DFT results

crystal; space group; case; theory; remark; result
Mg₆ZnO₇; R-3m, no. 166; -; TASK; -; hole mass (harmonic mean over directions) 1.716 m_e
HfTaGaC; P-3m1, no. 164; under biaxial strain of -1% in the (11-20) plane; DFT-r2SCAN; -; strain normal to the (11-20) plane 0.634 %
SrCaAl₂Si₂O₈F₂; C2, no. 5; -; DFT-r2SCAN; -; "shortest distance from Sr to its first shell of neighbours 2.381 Å; longest distance from Sr to its first shell of neighbours 2.631 Å"
hexagonal InN; -; under +4.5% shear between [1-100] and [0001]; DFT-PBEsol; -; lowest optical phonon at the zone centre (negative if imaginary) 83.44 cm⁻¹
YTiB₄; Pmma, no. 51; superlattice with 2/2 periodicity; DFT-PBEsol; -; "density of states within about 0.4 eV of the Fermi level 0.261 states/eV per atom; shear modulus (Hill average) 184.9 GPa; Young's modulus (Hill average) 427.0 GPa; Poisson's ratio (Hill average) 0.154; longitudinal speed of sound in a polycrystal 9.592 km/s; transverse speed of sound in a polycrystal 6.131 km/s"
TaPd₂P₂; P-3m1, no. 164; -; HSEsol; -; lowest optical phonon at the zone centre (negative if imaginary) 118.1 cm⁻¹
La₄O₄BrClI₂; I4mm, no. 107; -; AM05; doubtful: it relaxed to a cell whose proportions differ from the given one's by over 8%; volume 27.4 Å³ per atom
Cu₅Ge; R32, no. 155; +2.4% (0001) biaxial strain, out-of-plane dimension fixed; DFT-HSE06; -; calculated band gap 0.00 eV
Ca₂VN₃; C2/c, no. 15; -; DFT-HSE06; -; calculated band gap 1.39 eV
FrFeF6; R-3m; -; B3LYP; -; largest spin moment on one atom 2.542 μB
LiLa₂CuO₂S₂; P-4m2, no. 115; -; DFT-PBEsol; -; elastic Debye temperature 373.2 K
WFe₃Si₂; P4/mmm, no. 123; -; DFT-r2SCAN; -; volume 11.0 Å³ per atom
Y₃GaN; Pm-3m, no. 221; uniaxially strained by +0.8% along [001]; r²SCAN+SOC; -; "density of states within about 0.2 eV of the Fermi level 0.370 states/eV per atom; energy relative to the unstrained cell 0.778 meV/atom; uniaxial stress, positive in tension 1.451 GPa"
LaHfAs₂; R-3m, no. 166; -; optB88-vdW; -; "density of states within about 0.2 eV of the Fermi level 0.424 states/eV per atom; mean Fermi velocity 5.707 10⁵ m/s"
RuAl₇; Pmmm, no. 47; -; DFT-r2SCAN; -; calculated band gap 0.00 eV
Cu₂ZnGeTe₃S; Cm, no. 8; uniaxially strained by +3.6% along [010]; DFT-PBEsol; -; "energy relative to the unstrained cell 7.070 meV/atom; uniaxial stress, positive in tension 2.571 GPa"